{"formula": "InCuSeS", "sg": "Cc, monoclinic", "xc": "r2SCAN meta-GGA", "volume [Å³/atom]": 22.8}
{"formula": "NaMg4Sn2", "sg": "P42/mnm", "case": "(110) surface", "xc": "r2SCAN meta-GGA", "surface energy [J/m2]": 0.59}